With Stillinger-Weber (force field), we obtain for ZnHgS2 (P-4m2) a mixing energy relative to HgS and ZnS in the F-43m structure of 15.76 meV per atom. With r2SCAN+D3(BJ), we obtain for Zn3HgS4 (P-43m) (remark: doubtful: it includes the strain energy of another functional's geometry) a mixing energy relative to HgS and ZnS in the F-43m structure of 17.33 meV per atom. With Stillinger-Weber (force field), we obtain for ZnHg3S4 (P-43m) a mixing energy relative to HgS and ZnS in the F-43m structure of 12.43 meV per atom.